When MgO6Si2Zn (Pbca, orthorhombic) is calculated with DFT (r2SCAN), the volume is 10.8 Å^3/atom.
We ran DFT (r2SCAN) on FeRuZr2 (P4/mmm, tetragonal) and found that its volume is 16.8 Å^3/atom.